OH overlayer on ScSi(010) (mixed Sc/Si termination, c < a < b), cell cross-section 1.16 nm^2 | r2SCAN+rVV10//rev-vdW-DF2 (remark: not checked against measurements) | E_f per adsorbate at 0.9 nm⁻² (average, referenced to H2O(g) and H2(g)) -1.89 eV | E_f per adsorbate at 3.4 nm⁻² (average, referenced to H2O(g) and H2(g)) -1.95 eV
adsorbed NH on Si-terminated PtSi(011), with lattice axes ordered b < a < c, cell cross-section 1.58 nm^2 | RPBE//rev-vdW-DF2 (remark: not checked against measurements; the surface itself rearranges; lies above a mixture of thinner and denser layers in rev-vdW-DF2) | E_f per adsorbate at 5.1 nm⁻² (average, referenced to NH3(g) and H2(g)) 0.66 eV | E_f per adsorbate at 10.8 nm⁻² (average, referenced to NH3(g) and H2(g)) 0.92 eV